r2SCAN+rVV10 on r2SCAN geometries run on Rh [Fm-3m, No. 225], (111) cleavage through a layer of substitutional Ta on Rh sites, 4.0 Ta atoms/nm² (1 per 4 primitive surface cells), charge-neutral supercell, cleaved between atomic layers 2.19 Å apart (remark: the same calculation in r2SCAN missed its lab check; r2SCAN probably overstates the clean faces' magnetism) finished: relaxed ΔW_sep per Ta atom (bulk-to-surface E_seg, negative if embrittling) = 0.46 eV, change in relaxed work of separation ΔW_sep/W_sep,0 relative to the pure crystal = 5.6 %